Computed values

Calculations on the (Liᵢ + Li_Ga) complex in gallium mononitride (GaN) (charge 0, spin 1/2, about Cs symmetry, nucleus: Ga with 4 N at 1.94 to 1.95 Å, 4.36 Å from the atom with the most spin, mean of 2 alike) with PBEsol on HSE06 geometries (remark: the isotropic part lacks core polarization) yield a ⁶⁹Ga isotropic hyperfine coupling of -11.9 MHz and an axial hyperfine coupling constant b of ⁶⁹Ga (with A∥ = a + 2b) of 1.23 MHz.